Within optB88-vdW//rev-vdW-DF2, the formation of CH$_3$* and SiH$_3$* from SiH$_3$CH$_3$* on (10-11)-oriented hexagonal MoSi$_2$ with a terminating Si layer (remark: the same calculation in rev-vdW-DF2 missed its lab check) is found to have an activation energy from the adsorbed reactant of 1.84 eV and a transition-state level on the energy profile, with the gas-phase reactant as zero of 1.44 eV.

Within r2SCAN-D4//ωB97X-D3(BJ), H atom loss from gaseous TeH(NiPr$_2$) to form Te(NiPr$_2$) (remark: not checked against measurements) is found to have a BDE(0 K) of 2.31 eV.

Iron diffusion by exchange with a vacancy in TiRu (Pm-3m, No. 221) (substitutional on the Ti site, paired with V_Ti) was studied in r2SCAN meta-GGA, where its Bader charge on Fe in the most stable configuration equals 0.48 e, its magnetic moment of Fe in the lowest-energy state equals 3.40 Bohr magnetons, its ΔV$_{rel}$ (ground state) equals -8.5 Å3, its minimum Fe-Ru distance in the ground state equals 2.65 angstrom and its minimum Fe-Ti distance in the ground state equals 3.01 angstrom.

A Ga atom (bonded to 6 O at 1.97 to 2.20 Å) in amorphous gallium zinc oxide with an atomic Ga:Zn ratio of 5:1 (pristine, quenched model 3) was studied in HSE06 on r2SCAN geometries (remark: such values missed their lab check; a learned potential made the glass), where its ⁷¹Ga quadrupole coupling constant (C_Q) equals -8.4 MHz.

The band of the umbrella of CH3 bonded to Ga (one mode per cell) at the reacting site before the step AlMe2* → AlMe* + Me* (earlier: AlMe3 monomer dissociates at its bond to Me) on bare amorphous InGaZnO4 (1.2 nm² cell) was studied in DFT (PBEsol) (remark: not checked against measurements; one small patch, and a learned potential made the glass; rough, from few k-points), where its infrared intensity per cell, sum of the two in-plane polarizations equals 0.0 km/mol.

Within LAK on r2SCAN geometries, a Zn atom (bonded to 4 O; 2.65 Å from the defect) at interstitial H (charge -1; as a hydroxyl; nearest metals Zn at 2.6 Å, Zn at 2.6 Å, Zn at 2.6 Å, Ga at 2.7 Å and Zn at 2.7 Å) in amorphous 1:3:6 indium-gallium-zinc oxide (remark: such values missed their lab check; a learned potential made the glass; metals trap two of the electrons, and in HSE06 such forms are almost never as stable as charge +1; includes a lasting rearrangement of the glass; the sign means little, as η is near 1) is found to have a C_Q(⁶⁷Zn) of 22.2 MHz.

A Zn atom (bonded to 4 O; 2.40 Å from the defect) at interstitial H (charge -1; as a hydroxyl; nearest metals In at 2.3 Å, Zn at 2.4 Å, In at 2.5 Å, In at 2.7 Å and In at 2.9 Å) in amorphous 10:1:1 indium-gallium-zinc oxide was studied in LAK on r2SCAN geometries (remark: such values missed their lab check; a learned potential made the glass; it may ionize in a larger cell; metals trap two of the electrons, and in HSE06 such forms are almost never as stable as charge +1; includes a lasting rearrangement of the glass), where its C_Q(⁶⁷Zn) equals 31.2 MHz.

the reaction RuO4* → RuO3* + O* on Ru(0001) precovered with 5.9 CO per nm² (1.02 nm² cell) was studied in rev-vdW-DF2 (remark: this method missed its lab check on clean surfaces' barriers; an adsorbed state may be short-lived; it may split as it lands), where its activation energy from the adsorbed reactant equals 0.04 eV.